First-principles data

Calculations on the (100) surface of ZrO2 (P42/nmc) (3.6 Å film) with GGA-PBEsol yield an E_vac − E_VBM of 6.16 eV.
With GGA-PBE, we obtain for ordered Si0.5Ge0.5(11-20) (P3m1) (5.9 Å layer with hydrogen surface passivation) an E_vac − E_VBM of 4.71 eV.
With GGA-PBE, we obtain for ordered In0.8Al0.2Sb(100) (Imm2) (d_slab = 4.6 Å) an E_vac − E_VBM of 4.67 eV.
With r2SCAN meta-GGA, we obtain for monoclinic caustic soda(010) (d_slab = 5.1 Å) an E_vac − E_VBM of 4.44 eV.
Calculations on the (100) surface of La2Si3N4O3 (P-421m) (3.9 Å film) with GGA-PBE yield an E_vac − E_VBM of 4.41 eV.
Calculations on a (110) film of AlAs (about 8 Å thick) with GGA-PBEsol yield an E_vac − E_VBM of 5.40 eV.
With GGA-PBEsol, we obtain for a two-dimensional crystal of ordered Mo0.5W0.5S2 an E_vac − E_VBM of 5.86 eV.
Calculations on a (100)-oriented film of barium hydride chloride (thickness ~9 Å, Ca replacing the outermost Ba atoms) with PBE+D3(BJ) yield an E_vac − E_VBM of 6.02 eV.
With PW91, we obtain for indium(II) telluride(010) (C2/m) (d_slab = 8.8 Å) an E_vac − E_VBM of 4.58 eV.
With HSE06 hybrid DFT, we obtain for NaCl-type barium monotelluride(110) (d_slab = 9.8 Å) an E_vac − E_VBM of 4.50 eV. Experimentally, BaTe (cubic, Fm-3m) has an ionisation energy of 4.8 eV (298 K, photoelectric threshold).
Calculations on Al3 As1 In2 Sb4(11-20) (R3m) (d_slab = 6.7 Å) with PBE+D3(BJ) yield an E_vac − E_VBM of 4.88 eV.
Calculations on the (001) surface of cubic Na3SbSe4 (I-43m) (14.8 Å film) with GGA-PBE yield an E_vac − E_VBM of 5.65 eV.
Calculations on the (100) surface of PbCdS2 (Pmn21) (3.9 Å film) with DFT-LDA yield an E_vac − E_VBM of 5.45 eV.
With GGA-PBEsol, we obtain for the (100) surface of HfZrO4 (P21) (15.1 Å film) an E_vac − E_VBM of 7.10 eV.
With HSE06@PBE, we obtain for a sheet of HfSSe (P3m1) (3 layers) an E_vac − E_VBM of 6.12 eV.
With GGA-PBE, we obtain for carbon(110) (Fd-3m) (3.8 Å layer with hydrogen surface passivation) an E_vac − E_VBM of 3.87 eV.